r²SCAN predicts that MnCo2Ni9 (space group I4/mmm, no. 139) (I4/mmm atomic arrangement with 67% mixed pairs) has a net spin moment of 1.2 μB per atom.

HSE06 predicts that Co5NiGe4 (space group Pm, no. 6) has a net spin moment of 0.8 μB per atom.

GAM gives Ti4Ru2Fe4Ir2Zn3Ga (space group Fmm2, no. 42) (remark: doubtful) a net spin moment of 0.4 μB per atom.

r²SCAN gives CoPd4NiSn2 (space group Amm2) a net spin moment of 0.2 μB per atom.